| Compound | Symmetry | Theory | Result |
|---|---|---|---|
| Ge2N2O | Cmc21 | DFT-PBE | incompressibility 80 GPa |
| Cs2AgInBr2Cl4 | I4/mmm | MACE-MPA-0 (machine-learned potential) | polycrystalline shear modulus in the Voigt-Reuss-Hill approximation 8.40 GPa; Hill-averaged Young's modulus 21.85 GPa; highest Γ-point phonon frequency of the simulation cell 231.8 1/cm; polycrystalline Poisson's ratio ν (Hill average) 0.300; longitudinal wave speed cL in a polycrystal 2.699 km/s; transverse sound velocity vt of the polycrystalline aggregate 1.442 km/s |